Calculated properties

AuCu3-type uranium trialuminide, (111) surface plane, 12.2 Å thick film | r2SCAN (remark: not the ground state; doubtful) | surface energy 1.51 J/m2
Pb2CoWO6 (C2/m), Fe substituting for Co, 1 in 4 | r2SCAN+rVV10 (remark: not the ground state) | net spin moment of the cell 13 μB | largest spin moment on one atom 3.707 μB
trigonal Ba2SH2 (P-3m1, #164), As_S, 1 out of 6 | LDA | net spin moment of the cell 0.941 μB | largest spin moment on one atom 0.291 μB
rhombohedral Sc2SbTe (R3m, #160), (11-20) surface plane, 8.1 Å thick film | HSEsol | computed band gap 0.00 eV
trigonal CdHgSSe (P3m1, #156), (11-20) surface plane, 10.6 Å thick film | HSE06 | computed smallest direct gap 1.800 eV
rhombohedral scandium bismuth indium oxide ScBi2InO6 (R3, #146), Cd_Sc, 25% Cd doping | DSH | computed widest gap near the Fermi level 2.527 eV | computed gap between filled and empty levels 2.009 eV | net spin moment of the cell 1 μB | largest spin moment on one atom 0.230 μB
LaRh4Hg (F-43m) | r2SCAN | energy of formation -0.31 eV/atom
trigonal intermetallic Ni2AgAl3 (P3m1, #156), Co_Ni (6-fold site), 1 out of 8 | LDA (remark: doubtful: it includes the strain energy of another functional's geometry) | substitution energy 0.32 eV
zincblende magnesium selenide (F-43m, #216), Ag_Mg, 1 out of 27 | PBEsol | substitution energy 3.38 eV
monoclinic intermetallic La3Ru2Zn9 (C2/m, #12), Sr_La (17-fold site), 1 out of 6 | PBEsol | density of states within about 0.4 eV of the Fermi level 0.631 states/eV per atom
YFeC (P42/mmc), Sr substituting for Y, 1 in 8 | TM | density of states within about 0.4 eV of the Fermi level 0.801 states/eV per atom | spin polarisation near the Fermi level -36.09 % | largest spin moment on one atom 1.411 μB
TaNb3W2C3 (P3m1), neutral W-on-Ta antisite, 36-atom cell | HSEsol | density of states within about 0.4 eV of the Fermi level 0.309 states/eV per atom
trigonal intermetallic Cu3In2 (P-3m1, #164), (0001) surface plane, 21.5 Å thick film | HSE06 (remark: doubtful) | density of states within about 0.2 eV of the Fermi level 0.243 states/eV per atom
trigonal HfSeTe (P-3m1, #164), two-dimensional structure, layer count 5 | r2SCAN+D3(BJ) | ionization energy 4.91 eV
tetragonal intermetallic Pt7Cu5 (P4mm, #99) | HSE06 | density of states within about 0.4 eV of the Fermi level 0.588 states/eV per atom
tetragonal ordered In0.5Ga0.5P (P-4m2, #115) | r2SCAN (remark: doubtful: the cell may not be fully relaxed) | lattice constant a 3.988 Å | lattice constant c 17.16 Å
RuPd2NiGe2 (P42/nmc), (100) surface, 5.5 Å film | PET-OMat-S (machine-learned potential) | surface energy 1.44 J/m2
Na4BrCl3 (Pm-3m) | PBEsol | density 2.493 g/cm³ | mean distance to the nearest neighbour 2.851 Å | lattice constant a 5.701 Å | mean distance from Cl to its 6 nearest neighbours 2.851 Å | mean distance from Br to its 6 nearest neighbours 2.851 Å
orthorhombic indium aluminum antimonide In2AlSb3 (Imm2, #44), (010) surface plane, 13.5 Å thick film | vdW-DF3-opt2 | electron affinity 4.08 eV
TaAu5 (Amm2), (010) surface, 8.4 Å film | PBEsol (remark: doubtful: the cells may differ in a second way, such as a distortion that only some of them made, so their differences needn't come from the stated change) | work function 4.93 eV
GaAlSb2 (P-4m2) | r2SCAN | lattice constant a 4.357 Å | lattice constant c 18.43 Å
tetragonal vanadium digermanide (VGe2) (I4/mmm, #139), (100) surface plane, 9.7 Å thick film | PBEsol | surface energy 2.04 J/m2
trigonal diplatinum silicide (Pt2Si) (P31m, #157) | r2SCAN | density of states within about 0.4 eV of the Fermi level 0.198 states/eV per atom
IrRh4 (I4/m) | LDA (remark: doubtful: it includes the strain energy of another functional's geometry) | energy of formation 0.00 eV/atom